Simulation summary

Compound; Space group; Case; Functional; Result
tetragonal BeCu2SiSe4; I-42m, No. 121; substitutional P on the Si site (P(Si)); HSE06; "transition level above valence band (+1/0) 0.61 eV; transition level below conduction band (+1/0) 1.09 eV; transition level above valence band (0/-1) 0.91 eV; transition level below conduction band (0/-1) 0.79 eV"
Sc6GeS5; C2/m; (10-1) surface, ending in Sc6GeS5 over Sc6GeS5; r2SCAN; "outer atoms move out from slab middle (S) 0.08 Å; outer atoms move out from slab middle (Ge) 0.28 Å"